Calculated properties

gaseous Mo(C2H4)(CO)4, name: tetracarbonyl(ethylene)molybdenum by binary-encounter-Bethe (BEB) theory on Hartree-Fock orbitals with an ωB97M-V threshold (remark: not checked against measurements; Hartree-Fock's electronic state may differ from DFT's) => electron-impact ionisation rate coefficient for Maxwellian electrons at kT = 2 eV 9.1e-16 m³/s, electron-impact ionisation rate coefficient for Maxwellian electrons at kT = 3 eV 5.3e-15 m³/s, electron-impact ionisation rate coefficient for Maxwellian electrons at kT = 5 eV 2.8e-14 m³/s, electron-impact ionisation rate coefficient for Maxwellian electrons at kT = 10 eV 1.3e-13 m³/s
C2H6 on the bare p(2×2)-reconstructed Ge(100) surface with buckled dimers, coverage 0.78 per nm², intact by r²SCAN+rVV10 => Bader charge on the adsorbate (net, positive for electron loss) -0.02 e, vacuum level shift ΔE_vac due to adsorption -0.13 eV
*CH3CHCH2 → *CH2CHCH2 + *H over Mo(110) by rev-vdW-DF2 => length of the breaking C-H bond in the transition state 1.54 angstrom, magnitude of the imaginary vibrational wavenumber at the saddle point, slab kept rigid 956 1/cm, net Bader charge on the adsorbate in the activated complex -0.88 e, ΔE_ZPE‡ for the forward reaction -0.14 eV
amorphous In-Ga oxide (In:Ga = 2:1), O atom (bonded to 2 In and 1 Ga at 1.86 to 2.12 Å) (the higher in coupling of 2 such), defect-free, quenched sample 2 by r²SCAN with semicore states (remark: such values missed their lab check; a learned potential made the glass) => oxygen-17 quadrupolar coupling C_Q 5.27 MHz
low-density amorphous InGaZnO4 (5.24 g/cm³), O atom (bonded to 2 Ga and 1 Zn; 3.70 Å from the defect) at interstitial H (charge -1; as a hydroxyl; nearest metals Ga at 2.5 Å, In at 2.6 Å, Zn at 2.8 Å, In at 3.0 Å and In at 3.1 Å) by HSE06 on r²SCAN geometries (remark: such values missed their lab check; a learned potential made the glass; metals trap two of the electrons, and in HSE06 such forms are almost never as stable as charge +1) => oxygen-17 quadrupolar coupling C_Q 5.29 MHz
anatase TiO2 with 2 In for Ti and 1 O vacancy in 12 formula units, lowest arrangement found, stress-free, space group P1, the ideal anatase cell's axes a ≤ b, single domain at 0 K and fixed strain by GGA-PBEsol (remark: the same calculation in r2SCAN+rVV10 missed its lab check) => orientationally averaged static dielectric constant 34.7, static dielectric constant along a 41.5, static dielectric constant along b 39.9, static k value in the c direction 22.7
CCHCHCCHC/Co(0001) by rev-vdW-DF2 => shortest C-Co distance (adsorbate C, surface Co) 1.82 angstrom, maximum C–C bond distance in the adsorbate 1.45 angstrom, longest intra-adsorbate C-H bond length 1.10 angstrom
hydrogenated amorphous silicon carbide (SiC:H) with 42% H (modelled as Si40C44H60), reaction Si-Si + HF → Si-F + H-Si of one molecule with one Si-Si bond, at one 2.4 Å bond picked for a low transition state, with the attacked Si bonded to 3 C and 1 Si, and the leaving Si to 3 C and 1 Si at angles of 96°, 101° and 118° to the bond by r²SCAN on r²SCAN+rVV10 geometries (remark: the same calculation in r2SCAN+rVV10 missed its lab check on reaction energies; the glass is a bond-switching model) => reaction energy relative to the gas-phase molecule and the pristine glass (negative = exothermic) -0.83 eV
isolated slab with 8 metal-atom layers built from bulk ferroelectric Pca21 HfO2 in the (110) orientation, polar axis c, with 1 NH3 taken up on each face per 36 Å² cell by r²SCAN+rVV10 (remark: not checked against measurements; sensitive to the arrangement of H; the k-mesh can miss a band edge) => mean electron affinity χ of the two faces, referenced to the bulk conduction band minimum 1.32 eV
beta-silicon nitride, magnesium on the silicon site adjacent to hafnium on the silicon site, charge -2, C1 but nearly Cs symmetry, local vibrational mode: the highest of 4, mostly of atoms other than the defect's Mg by HSE06 at r²SCAN's lattice => harmonic wavenumber ν̃ 1225 1/cm
α-cristobalite SiO2 cut along the (101) plane and hydroxylated to 4.9 Q³ Si–OH groups per nm², etch step (*O)3Zr(OH) + HF(g) + H2O(g) → (*O)3ZrF + H2O(g) + H2O(g) (HF replacing OH, with H2O as the proton's relay; Zr in place of the reacting Si atom), 1.63 nm² cell by r²SCAN+rVV10 (remark: the saddle covers only a later part of the step; the saddle may be that of another motion) => Zr-F distance at the transition state (a bond that the reaction forms) 1.95 Å, O-H distance at the transition state (a bond that the reaction forms, shorter of two) 0.97 Å, O-H distance at the transition state (a bond that the reaction forms, longer of two) 0.98 Å, scissile F–H bond length in the transition structure 1.85 angstrom, scissile O–H bond length in the transition structure 1.77 angstrom, scissile Zr–O bond length in the transition structure 3.65 angstrom
Al(CH3CH(CH2)CH3)2F adsorbed on Al-terminated γ-TiAl(110) by rev-vdW-DF2 (remark: this method missed its lab check) => adsorbate binding energy (negative = attractive) -1.71 eV, ΔE_form (ref. Al(s), CH4(g), HF(g), H2(g)) 2.09 eV
cobalt disilicide (CoSi2) [Fm-3m, No. 225], free-standing (100) slab, 3.1 nm thick,, 23 atomic layers, both faces Si-terminated, 300 K, current along [001] by PBEsol on rescaled r²SCAN geometries (remark: not checked against measurements) => ballistic Landauer conductance per unit width at μ − EF = -0.2 eV 34.9 G₀/nm, ballistic Landauer conductance per unit width at μ − EF = -0.1 eV 32.7 G₀/nm, ballistic Landauer conductance per unit width at μ − EF = +0.1 eV 30.0 G₀/nm, ballistic Landauer conductance per unit width at μ − EF = +0.2 eV 26.9 G₀/nm
bare ruthenium(0001), reaction HfCp(NMe2)3 → C11H22HfN3* + H* (by C-H scission; HfCp(NMe2)3 = (cyclopentadienyl)tris(dimethylamido)hafnium) at a full inhibitor layer of 3-hexyne (bound by hexyne → C6H9* + ½ H2; 3.2 per nm²), 1.57 nm² cell, gas at 10 Pa by transition-state theory on r²SCAN+rVV10 (remark: not checked against measurements; a product has no bond to the surface, and might desorb; assumes that the H is carried off; with estimated vibrations) => lg(r_net / s⁻¹) per site, competing pathways excluded, T = 150 °C -17.3, lg(r_net / s⁻¹) per site, competing pathways excluded, T = 250 °C -15.3, lg(r_net / s⁻¹) per site, competing pathways excluded, T = 350 °C -13.9
3C-silicon carbide [F-43m, No. 216], cobalt on the silicon site, in its lowest form at each charge by DD-r²SCAN (remark: not checked against measurements) => isotropic elastic dipole in charge state +1 with the Fermi level at the VBM (positive for lattice expansion) -0.9 eV
oxygen vacancy near the a-ZrO2/a-Al2O3 interface, 1.8 Å into the amorphous ZrO2 from interface 1, total charge +1, reaction: H in the O vacancy → the vacancy + H on a nearby anion by r²SCAN + harmonic transition-state theory (remark: one path at one site in one model; an end point may not be fully relaxed; only H's modes are counted; no tunnelling; not checked against measurements) => forward H/D kinetic isotope effect at 125 °C 1.1, forward H/D kinetic isotope effect at 400 °C 1.2
second intermediate in the aqueous cleavage of the Si-N bond of Si(NH2)2F-NHSiH3 (a cluster model of silicon nitride) by water (helped by acetic acid), 3 further explicit waters, etchant at 1 mol/L, associative path; at this point: adduct by B3LYP-D4/C-PCM => distance between the central Si and the leaving N 1.733 angstrom, Si-O bond length (entering group) 1.691 angstrom, angle subtended at the central atom by the added group and the leaving group 119 °
interstitial carbon at the coincidence boundary between RuAl(110) and the Si-terminated (111) surface of 3C-SiC, one solute atom per 1.64 nm², matched at 13:20 surface cells, rotated by 16.1°, SiC strained by 0.8% and -1.3% by GGA-PBEsol (remark: the same calculation in r2SCAN missed its lab check; an idealized interface, with no sites tried inside the SiC) => ΔW_sep per solute atom (Rice-Wang), solute on the RuAl fracture surface, negative for embrittlement -0.93 eV
amorphous In2O3, O atom (neighbours In at 2.08 Å (which has 5 O), In at 2.08 Å (5 O), In at 2.30 Å (6 O)), defect-free, quenched sample 3, 1 eV broadening, energy scale calibrated to ZnO's measured peak by r²SCAN with half a core hole (remark: not checked against measurements; a learned potential made the glass) => peak absorption cross section at the oxygen K edge (1st peak out of 4) 0.79 Mb, σ_peak (O K-edge, 2nd of 4 peaks) 0.90 Mb, O K-edge XANES peak cross-section (peak 3 of 4) 0.75 Mb, O K-edge XAS peak cross-section (peak 4 of 4) 0.54 Mb
P21/c ZrO2 with 6.25% of the cations replaced by Ti, clamped to the polar phase's (111) plane at 0% biaxial strain, in its own lowest orientation, one quasi-random Zr30Ti2O64 cell by r²SCAN (remark: not checked against measurements; the monoclinic phase is strongly distorted) => shortest edge length of the pseudo-cubic unit cell 5.088 angstrom, intermediate pseudocubic lattice parameter 5.189 angstrom, maximum pseudocubic lattice parameter 5.422 angstrom
a-Ta2O5 with a surface OH coverage of 4.7 per nm², reaction Hf(NO3)4 → Hf(NO3)3* + NO3* (with one of the surface's OH pulled off it and onto the Hf), 1.27 nm² cell by r²SCAN+rVV10 (remark: one patch of a glass that a learned potential made; the slab has a lower form) => transition-state Bader charge of the reacting Ta atom 3.04 e, transition-state Bader charge of the reacting Hf atom 2.69 e
a free-standing (001) film of 8 cation layers cut from non-polar orthorhombic (Pbcn) ZrO2, indexed on a 5.0 × 5.6 × 5.2 Å cell, bare by r²SCAN+rVV10 (remark: not checked against measurements; the Pbcn crystal isn't quite a minimum; the film left that phase as it relaxed, and what it became depends on the search; the k-mesh can miss a band edge) => VBM depth below the mean vacuum level of the two faces 7.68 eV, χ (mean of both faces) 3.69 eV, calculated band-gap energy (counting any surface states) 3.99 eV
breakdown of CHCCCHCHC already adsorbed on iridium (211) into CCHCHC* and CHC* by rev-vdW-DF2 (remark: this method missed its lab check) => energy barrier for the surface reaction from the adsorbed initial state 1.07 eV
fluorite-type PtGa2, r2SCAN structure by r²SCAN+SOC => ⟨vF⟩ 11.3 ×10⁵ m/s
bare RuAl(110), surface Ru atom (bonded to 6 Al and 4 Ru, and to Al of the adsorbate; level with the adsorbate-free surface's top heavy atom) beside intact adsorbed AlMe2(OiPr), coverage 1.00 per nm² by r²SCAN ΔSCF on r²SCAN+rVV10 geometries (remark: its lab check passed, but had no case like this; its calibration, in a metal, may not carry over; at best metastable, as a reacted form is lower) => binding energy Eb of the ruthenium 3d5/2 level with respect to the Fermi energy after calibration to one experimental line 278.51 eV
CH2CCH adsorbed on Si-terminated PtSi(011) (axes b < a < c) by RPBE//rev-vdW-DF2 (remark: the same calculation in rev-vdW-DF2 missed its lab check) => formation energy (reference species: CH4(g), H2(g)) 4.31 eV
Lu5Tl3 [P63/mcm] by r²SCAN => cell parameter a 8.777 angstrom, lattice parameter c 6.439 angstrom
zinc-blende Ge0.5Si0.5, calcium on the silicon site, ordered model, charge -2, Ca relaxed off the site by r²SCAN + T-matrix (remark: not checked against measurements; the real, disordered material conducts heat much less well) => phonon-scattering resonance frequency f_res 1.8 THz
the gas-phase reaction In(OEt) → InH + MeCHO by CCSD(T)//PBE0-D3(BJ) (remark: not checked against measurements) => ΔH_rxn at 298 K 162.9 kJ mol⁻¹
bare MgO(100) surface, C atom (bonded to 2 H, C and Zn; one of 2 alike) of intact adsorbed ZnEt2, coverage 0.71 per nm² by r²SCAN ΔSCF on r²SCAN+rVV10 geometries (remark: not checked against measurements) => core-level C 1s binding-energy shift (relative to C bonded to 2 H, C and Zn in gaseous ZnEt2) -1.39 eV, initial-state part of the C 1s shift (relative to C bonded to 2 H, C and Zn in gaseous ZnEt2) -0.36 eV, final-state (screening) part of the C 1s shift (relative to C bonded to 2 H, C and Zn in gaseous ZnEt2) -1.03 eV
amorphous In-Zn oxide (In:Zn = 2:1), O atom (bonded to 2 In and 2 Zn at 2.05 to 2.26 Å), defect-free, quenched sample 2 by HSE06 on r²SCAN geometries (remark: such values missed their lab check; a learned potential made the glass) => oxygen-17 quadrupolar coupling C_Q -2.91 MHz
Nb overlayer of adatoms on Si-terminated NbSi2(10-12), 1.53 nm² cell by rev-vdW-DF2 (remark: not checked against measurements; the surface itself rearranges; at best metastable in rev-vdW-DF2; lies above a mixture of thinner and denser layers in rev-vdW-DF2; may be far too high, as forms that rebuild the surface were set aside) => ΔEf per adsorbate at 11.7 nm^-2 vs. Nb(s), mean 0.33 eV